Calculated properties

compound  symmetry  case  measured  theory  remark  result
Zn<sub>2</sub>Si<sub>2</sub>PAs<sub>3</sub>  C2, #5  Ge replacing P (GeP), substitution level 1/4  -  r2SCAN+SOC  -  substitution energy 1.65 eV
Ba<sub>2</sub>AgIn<sub>2</sub> intermetallic  C2/m, #12  Cd replacing In (CdIn) (3-fold site), substitution level 1/12  -  rev-vdW-DF2  doubtful: it includes the strain energy of another functional's geometry  substitution energy 0.30 eV
(001)-oriented GeO<sub>2</sub> surface  C2/m, #12  slab thickness = 15.1 Å  bulk GeO2 (rutile, P42/mnm): optical gap 5.35 eV (direct-allowed transition)  r²SCAN  -  theoretical band gap 3.24 eV
delta-Al<sub>3</sub>Ni<sub>2</sub>  -  Pd replacing Al (PdAl) (6-fold site), substitution level 1/18  -  SevenNet-l3i5 (machine-learned potential)  -  substitution energy 0.77 eV
La8GeSe4S3  R-3m  -  -  DFT-LDA  -  elastic constant C33 114.5 GPa; elastic constant C44 68.73 GPa; Poisson's ratio (Hill average) 0.286
vanadium palladium telluride VPdTe<sub>4</sub>  -  Cr replacing vanadium (Cr<sub>V</sub>) in a sheet, substitution level 1/6  -  r²SCAN  doubtful  substitution energy 0.37 eV
Bi2Sb2Se3Te3  -  S substituting for Se (3-fold site) in a sheet, 1 in 6  -  HSE  doubtful: it includes the strain energy of another functional's geometry  substitution energy 0.19 eV
SrBe<sub>2</sub>PAs  I4mm, #107  -  -  MS2  -  theoretical widest gap near the Fermi level 0.927 eV; theoretical gap between filled and empty levels 0.927 eV
yttrium indium selenide YInSe<sub>3</sub>  R3m, #160  S replacing Se (SSe) (next to 1 In), substitution level 1/21  -  r2SCAN+rVV10+SOC  doubtful: it includes the strain energy of another functional's geometry  substitution energy -0.39 eV
FeAl<sub>3</sub> intermetallic  P4<sub>2</sub>/mnm, #136  -  -  HSE  -  theoretical widest gap near the Fermi level 0.705 eV; theoretical gap between filled and empty levels 0.705 eV
rock-salt NbC  -  Ru replacing Nb (RuNb), substitution level 1/16  -  TM  -  density of states within about 0.4 eV of the Fermi level 0.416 states/eV per atom
MnPd<sub>4</sub>Al<sub>5</sub> intermetallic  P4/mmm, #123  (110) slab, slab thickness = 6.4 Å  -  HSE  -  magnetic moment 0.40 μB per atom
aluminum tin sulfide AlSnS<sub>2</sub>  R-3m, #166  -  -  SCAN+rVV10  -  density of states within about 0.2 eV of the Fermi level 0.166 states/eV per atom; mean Fermi velocity 9.193 10⁵ m/s
Zr<sub>5</sub>RuCo<sub>4</sub> intermetallic  P4/mmm, #123  (110) slab, slab thickness = 4.5 Å  -  r2SCAN+rVV10  -  magnetic moment 0.03 μB per atom
HfVAu<sub>4</sub> intermetallic  P4/mmm, #123  (101) slab, slab thickness = 9.6 Å  -  HSE  -  magnetic moment 0.47 μB per atom
(001)-oriented rock-salt KBr surface  Fm-3m, #225  slab thickness = 13.1 Å  -  r²SCAN  -  share of 589 nm light that the free film absorbs 0.000 %; share of 193 nm light that the free film absorbs 3.839 %
Rb<sub>2</sub>K<sub>2</sub>LiAgAs<sub>2</sub>  P-1, #2  -  -  MACE-MPA-0 (machine-learned potential)  -  shear modulus (Hill average) 8.52 GPa; Young's modulus (Hill average) 22.04 GPa; highest zone-centre vibration of the computed cell 434.3 cm⁻¹; energy of mixing from RbKLiAs and RbKAgAs in the P21/m structure -14.70 meV/atom; Poisson's ratio (Hill average) 0.293; longitudinal speed of sound in a polycrystal 2.957 km/s
LaZn<sub>4</sub> intermetallic  Cmcm, #63  -  -  r²SCAN  -  density of states within about 0.2 eV of the Fermi level 0.528 states/eV per atom
FeCo2Ga  Fm-3m  Hf substituting for Ga, 1 in 8  -  GGA-PBEsol  -  density of states within about 0.4 eV of the Fermi level 0.564 states/eV per atom; spin polarisation near the Fermi level -22.19 %; net spin moment of the cell 40.43 μB; largest spin moment on one atom 2.824 μB
WPd<sub>2</sub>Au<sub>2</sub> intermetallic  Cm, #8  -  -  EAM (force field)  -  volume 16.5 Å³ per atom
(010)-oriented Li<sub>5</sub>NBr<sub>2</sub> surface  Immm, #71  slab thickness = 14.9 Å  -  HISS  -  theoretical band gap 2.43 eV
scandium gallium oxide ScGaO<sub>3</sub>  P6<sub>3</sub>/mmc, #194  (10-10) slab, slab thickness = 8.6 Å  -  r2SCAN+rVV10  -  electron affinity 3.61 eV
lead palladium oxide PbPdO<sub>2</sub>  Imma, #74  -  -  r2SCAN+rVV10  -  density of states within about 0.4 eV of the Fermi level 0.070 states/eV per atom
MnRuNiGa intermetallic  F-43m, #216  -  -  r²SCAN  -  density of states within about 0.4 eV of the Fermi level 0.476 states/eV per atom; spin polarisation near the Fermi level 69.61 %; largest spin moment on one atom 3.528 μB
Ti<sub>2</sub>Co<sub>2</sub>Cu<sub>2</sub>GaAl  P-4m2, #115  -  -  r²SCAN  -  lattice constant a 4.150 Å; lattice constant c 5.889 Å; density 7.160 g/cm³; mean distance to the nearest neighbour 2.539 Å; mean distance from Al to its 8 nearest neighbours 2.536 Å
Nb<sub>5</sub>Ir<sub>4</sub>Rh intermetallic  P4/mmm, #123  (101) slab, slab thickness = 8.4 Å  -  GGA-PBEsol  -  surface energy 3.04 J/m²
(11-20)-oriented In<sub>4</sub>NP<sub>3</sub> surface  P3m1, #156  slab thickness = 4.0 Å  -  r²SCAN  -  ionization energy 5.63 eV
MgHg2STe2  Cm  Se substituting for Te (next to 3 Hg and 1 Mg), 1 in 12  -  r²SCAN  -  theoretical widest gap near the Fermi level 0.448 eV; theoretical gap between filled and empty levels 0.448 eV
RhCoCu2Al6  P3m1  neutral Rh-on-Al antisite (next to 6 Al, 3 Co, 1 Cu and 1 Rh), 30-atom cell, from the pure elements  -  r²SCAN  -  formation energy 1.00 eV
NiAg<sub>2</sub>Cu<sub>4</sub> intermetallic  Cm, #8  -  -  r²SCAN  -  volume 13.0 Å³ per atom
B3 AlP  -  Te replacing Al (TeAl), doped with 6.25% tellurium  -  HSE  -  theoretical gap between filled and empty levels 0.000 eV
B<sub>2</sub>AsP  P-4m2, #115  -  -  GW (G0W0 from HSE06)  -  median energy of the optical transitions 7.049 eV